We ran r2SCAN+rVV10 on CdBe$_{2}$Se$_{3}$ (Fdd2) and found that its density is 5.00 g/cm³, its energy above competing phases is 46 meV/atom and its cohesive energy is 3.69 eV/atom.